Calculated properties

ordered NaBa$_{0.5}$Sr$_{0.5}$Sb in P$\bar{4}$m2, no. 115 by PBEsol => total (electronic + ionic) dielectric constant 10.7
Tl$_{2}$MgCaBr$_{3}$Cl$_{3}$ in P1, no. 1 by PBEsol => ΔH$_{f}$ -1.61 eV/atom
ordered CrTe$_{1.5}$Se$_{0.5}$ in P2$_{1}$, no. 4 by r²SCAN => DOS near E$_{F}$ (about ±0.4 eV) 0.479 states/eV per atom, spin polarization ratio near the Fermi energy 52.00 %, highest phonon frequency at q = 0 for the cell used in the calculation 227.7 cm⁻¹, highest spin magnetic moment among all atomic sites 3.418 μB, mixing energy relative to CrSe$_{2}$ and CrTe$_{2}$ in the Pa$\bar{3}$ structure 4.614 meV atom⁻¹
Ni$_{4}$RhTa in F$\bar{4}$3m, no. 216, -0.75% (001) biaxial strain by r²SCAN => theoretical energy gap 0.00 eV